[PBE+D3(BJ)] GaIn3SSe3 [P3m1], +2.4% equibiaxial strain in (0001): lowest q = 0 optical phonon frequency ν_opt (minus sign if imaginary) = 21.22 cm⁻¹
[r2SCAN] CsKMgSe2 [P-4m2]: formation enthalpy = -1.0 eV per atom
[HSE06] HfSnTe2Se2 [C2], -0.75% uniaxial strain along [100]: calculated direct band gap = 1.032 eV
[GW (G₀W₀@PBE)] ordered MgS0.5Se0.5 [P3m1]: calculated direct band gap = 4.332 eV